tetragonal HfZrAu (P4/mmm) by r²SCAN => calculated energy gap including spin-orbit interaction 0.00 eV
tetragonal Tl3Pb4 (I4/mmm) by r²SCAN => calculated energy gap including spin-orbit interaction 0.00 eV